[RPBE//rev-vdW-DF2] CH3C overlayer on RhAl(110) with both Al and Rh exposed, slab cell with a surface area of 1.01 nm² (remark: not checked against measurements): average formation energy per adsorbate with respect to CH4 and H2 gases, 1.0 adsorbates/nm² = 2.78 eV, average formation energy per adsorbate with respect to CH4 and H2 gases, 2.0 adsorbates/nm² = 2.82 eV, average formation energy per adsorbate with respect to CH4 and H2 gases, 4.0 adsorbates/nm² = 3.08 eV, average formation energy per adsorbate with respect to CH4 and H2 gases, 4.9 adsorbates/nm² = 3.13 eV, average formation energy per adsorbate with respect to CH4 and H2 gases, 5.9 adsorbates/nm² = 3.22 eV, average formation energy per adsorbate with respect to CH4 and H2 gases, 6.9 adsorbates/nm² = 3.30 eV
[r2SCAN] Cu-doped Σ7 (321)[-111] symmetric tilt grain boundary in fcc Rh, most energetically favourable site, 1 impurity atom per 0.81 nm²: smallest Cu-Rh spacing around the Cu solute = 2.45 Å, Bader charge of the Cu solute = 0.17 e, V_Vor(Cu solute) = 13.6 Å^3